Computed values

Q: What does DFT-PBEsol give for Sr2PtCoSi2 (P-4m2, tetragonal) (remark: without LO-TO splitting)?
A: The ω_max(Γ) is 380 cm⁻¹.

Q: What does DFT-PBEsol give for CsAuTe (Cmcm, orthorhombic) (remark: without LO-TO splitting)?
A: The ω_max(Γ) is 193 cm⁻¹.

Q: What does r²SCAN+rVV10 give for Hf4MoS8Te2 (P3m1, trigonal) (remark: without LO-TO splitting)?
A: The ω_max(Γ) is 337 cm⁻¹.

Task: estimate the SevenNet-l3i5 (machine-learned potential) result for Co2AgCu2In (P-6m2, hexagonal) (remark: without LO-TO splitting).
Answer: ω_max(Γ) 230 cm⁻¹

Q: What does DFT-PBEsol give for Pb3Cd3S2Se4 (P-3m1, trigonal) (remark: without LO-TO splitting)?
A: The ω_max(Γ) is 237 cm⁻¹.

Q: What does PET-OMat-S (machine-learned potential) give for Ti2IrRhCo2Al2 (P-4m2, tetragonal) (remark: without LO-TO splitting)?
A: The ω_max(Γ) is 374 cm⁻¹.

Task: estimate the PET-OMat-S (machine-learned potential) result for Ti6Al2P (P-62m) (remark: without LO-TO splitting).
Answer: ω_max(Γ) 417 cm⁻¹

Q: What does PET-MAD-S 1.6 (machine-learned potential) give for Ru7Pt (Fmm2) (remark: without LO-TO splitting)?
A: The ω_max(Γ) is 242 cm⁻¹.

Q: What does vdW-DF-cx give for MgIn2 (I4/mmm, tetragonal) (remark: doubtful: the differences between the cells may be largely numerical noise or rounding; without LO-TO splitting)?
A: The ω_max(Γ) is 203 cm⁻¹.

Q: What does DFT-r2SCAN give for Cd3In (Pm-3m) (+1.6% biaxial strain in the (001) plane) (remark: without LO-TO splitting)?
A: The ω_max(Γ) is 114 cm⁻¹.

Q: What does SevenNet-0 (machine-learned potential) give for YPdAu4 (R3m, rhombohedral) (remark: without LO-TO splitting)?
A: The ω_max(Γ) is 230 cm⁻¹.

Q: What does PET-OMat-S (machine-learned potential) give for PdNi5 (P-62m, hexagonal) (remark: without LO-TO splitting)?
A: The ω_max(Γ) is 270 cm⁻¹.

Q: What does MACE-MPA-0 (machine-learned potential) give for La2Sc4Sb2S (Cm, monoclinic) (remark: without LO-TO splitting)?
A: The ω_max(Γ) is 298 cm⁻¹.

Q: What does PET-OMat-S (machine-learned potential) give for RhNi3Cu3Al (R3m, rhombohedral) (remark: without LO-TO splitting)?
A: The ω_max(Γ) is 326 cm⁻¹.

Task: estimate the DFT-PBEsol result for Fe5Al4Si (P4/mmm, tetragonal) (remark: without LO-TO splitting).
Answer: ω_max(Γ) 375 cm⁻¹

Q: What does DFT-r2SCAN give for Sr2Ti2Sb2OF2 (I4/mmm, tetragonal) (+0.75% biaxial strain in the (001) plane) (remark: without LO-TO splitting)?
A: The ω_max(Γ) is 441 cm⁻¹.

Task: estimate the BEEF-vdW result for Rb2NaFeH6 (P-3m1) (remark: without LO-TO splitting).
Answer: ω_max(Γ) 1550 cm⁻¹

Q: What does PET-OMat-S (machine-learned potential) give for MgLaNi2As2 (P-3m1, trigonal) (remark: without LO-TO splitting)?
A: The ω_max(Γ) is 278 cm⁻¹.

Q: What does DFT-PBEsol give for Al5P2As3 (I-4m2, tetragonal) (remark: without LO-TO splitting)?
A: The ω_max(Γ) is 439 cm⁻¹.

Q: What does PET-OMat-S (machine-learned potential) give for LaIr2SnSi (I4mm, tetragonal) (remark: without LO-TO splitting)?
A: The ω_max(Γ) is 356 cm⁻¹.

Q: What does DFT-PBEsol give for Sr2Cu2Al (R-3m) (remark: without LO-TO splitting)?
A: The ω_max(Γ) is 328 cm⁻¹.

Q: What does HSE06+D3(BJ) give for C15H10O2 (P-1, triclinic) (at 0.5 GPa) (remark: doubtful: the cell isn't fully relaxed; without LO-TO splitting)?
A: The ω_max(Γ) is 3264 cm⁻¹.

Task: estimate the DFT-PBEsol result for SnSO3 (P21/m, monoclinic) (remark: without LO-TO splitting).
Answer: ω_max(Γ) 897 cm⁻¹

Task: estimate the DFT-r2SCAN result for YGa3 (Pm-3m, cubic) (remark: without LO-TO splitting).
Answer: ω_max(Γ) 212 cm⁻¹

Task: estimate the PET-OMat-S (machine-learned potential) result for Nb4Mn3Fe (Pmmm, orthorhombic) (remark: without LO-TO splitting).
Answer: ω_max(Γ) 258 cm⁻¹

Q: What does r²SCAN+D3(BJ) give for C8H5NiS5 (P21, monoclinic) (at 6 GPa) (remark: without LO-TO splitting)?
A: The ω_max(Γ) is 3306 cm⁻¹.

Q: What does PET-OMat-S (machine-learned potential) give for In5Al2Sb7 (I-4m2, tetragonal) (remark: without LO-TO splitting)?
A: The ω_max(Γ) is 303 cm⁻¹.

Task: estimate the PET-OMat-S (machine-learned potential) result for Ta2W3Nb2 (R-3m, rhombohedral) (remark: without LO-TO splitting).
Answer: ω_max(Γ) 215 cm⁻¹

Task: estimate the DFT-PBEsol result for InGaAlSb3 (Cm, monoclinic) (+3% uniaxial strain along [001], other dimensions held) (remark: without LO-TO splitting).
Answer: ω_max(Γ) 295 cm⁻¹

Q: What does DFT-PBEsol give for Sr4CaS5 (I4/mmm, tetragonal) (remark: without LO-TO splitting)?
A: The ω_max(Γ) is 288 cm⁻¹.

Q: What does PET-OMat-S (machine-learned potential) give for Pd4Ni4Si3Ge (I4mm, tetragonal) (remark: without LO-TO splitting)?
A: The ω_max(Γ) is 408 cm⁻¹.

Task: estimate the PET-OMat-S (machine-learned potential) result for SrCu3InS4 (Ama2, orthorhombic) (remark: without LO-TO splitting).
Answer: ω_max(Γ) 332 cm⁻¹